Mg3Sc9O2 (space group P-3m1), Ni substituting for Mg (site 1 of 2), 1 of 6 replaced | LDA (remark: doubtful: it includes the strain energy of another functional's geometry) | ΔE_sub: 0.19 eV
Au3Ge2 (space group P-1), (110) surface, 8.9 Å film | r2SCAN | vacuum work function: 4.80 eV
MgZnSiO4 (space group Pmc2_1), neutral Zn-on-Mg antisite defect, periodic cell with 28 atoms | HSE06 | calculated maximum gap around the Fermi energy: 5.179 eV | calculated highest occupied to lowest unoccupied eigenvalue gap: 5.179 eV
LaSb2 (lanthanum diantimonide) (space group P4/nmm), (100) facet, 9.0 Å slab | PBEsol | ⟨dNN⟩: 3.144 angstrom | geometric slab thickness excluding atomic radii: 7.180 angstrom | shortest interatomic distance: 2.997 angstrom